Simulation summary

formula & symmetry & case & theory & remark & result \\
\hline
orthorhombic MoMnP & #62 & - & r²SCAN & - & atomic volume 12.7 Å³ per atom \\
rhombohedral BaGe$_{7}$P$_{12}$ & #148 & (2$\bar{1}$$\bar{1}$3) surface & r²SCAN & - & surface energy 0.01 J/m^2 \\
Na2MgH4 & I4/mmm & - & r2SCAN+rVV10 & - & atomic volume 12.1 Å³ per atom \\
Zr4TaN4 & I4/m & - & r²SCAN & - & magnetic moment per atom 0.00 Bohr magnetons per atom \\
OsAl2 & I4/mmm & - & HSE & - & calculated band gap E$_{g}$ 0.99 eV \\
orthorhombic Sc$_{2}$CdN & #63 & - & r²SCAN & - & magnetic moment per atom 0.00 Bohr magnetons per atom \\
rhombohedral Sc$_{3}$VO$_{6}$ & #148 & - & r2SCAN+U+rVV10 & the magnetic order is undecided & maximum magnetic moment on an individual atom 1.54 μB; saturation magnetisation μ_0M_s 0.20 T; energy gain of the FM state over the most stable alternative spin configuration 0.0 meV per magnetic atom \\
rhombohedral BaSn$_{3}$S$_{4}$ & #166 & - & r2SCAN+rVV10 & - & ΔH$_{f}$ -0.89 eV per atom \\
orthorhombic PrCrB$_{4}$ & #55 & - & r²SCAN & - & ΔH$_{f}$ -0.54 eV per atom \\
trigonal SrMg$_{5}$P$_{4}$ & #164 & (10$\bar{1}$1) surface & r2SCAN+rVV10 & - & surface energy 0.86 J/m^2 \\
MnCoAl5 & P4/mmm & - & r²SCAN & the magnetic order is undecided & magnetic moment per atom 0.50 Bohr magnetons per atom \\
KSnO2 & P-1 & - & r²SCAN & - & first-stage gravimetric O$_{2}$ release capacity 4.2 % \\